trigonal Zn2BeSSe2(11-20) slab (P3m1), 9.5-Å-thick slab by SevenNet-0 (machine-learned potential) → surface energy per unit area 0.17 J/m^2
B31 NiSi(100) slab, 7.7-Å-thick slab by PBEsol → surface energy per unit area 2.43 J/m^2
orthorhombic BiCdS2Cl(001) slab (Pnma), 12.5-Å-thick slab by PBEsol → surface energy per unit area 0.46 J/m^2
rhombohedral BiSb(11-20) slab (R3m), 9.0-Å-thick slab by LAK (remark: doubtful: it includes the strain energy of another functional's geometry) → surface energy per unit area 0.25 J/m^2
YIr2Si2 (I4/mmm), (100) surface, 8.0 Å film by PET-OMat-S (machine-learned potential) → surface energy per unit area 1.98 J/m^2
hcp Rh(11-20) slab, 9.5-Å-thick slab by PBEsol (remark: doubtful: it includes the strain energy of another functional's geometry) → surface energy per unit area 2.81 J/m^2
cubic MnFe(110) slab (Pm-3m), 5.9-Å-thick slab by LDA → surface energy per unit area 3.30 J/m^2
tetragonal Bi2O2Se(100) slab (I4/mmm), 7.7-Å-thick slab by PBE+D3(BJ) (remark: doubtful: it includes the strain energy of another functional's geometry) → surface energy per unit area 0.79 J/m^2
orthorhombic NiGe (Pnma), (010) surface, 6.9 Å film by LDA (remark: doubtful: it includes the strain energy of another functional's geometry) → surface energy per unit area 1.88 J/m^2
orthorhombic MnNa2Cl4(010) slab (Pbam), 11.8-Å-thick slab by BLYP (remark: doubtful: it includes the strain energy of another functional's geometry) → surface energy per unit area 0.23 J/m^2
monoclinic GaInO3(100) slab (C2/m), 12.7-Å-thick slab by PBE (remark: doubtful: it includes the strain energy of another functional's geometry) → surface energy per unit area 0.45 J/m^2
trigonal ordered Ga0.5Al0.5N(11-20) slab (P3m1), 7.9-Å-thick slab by PBE → surface energy per unit area 1.91 J/m^2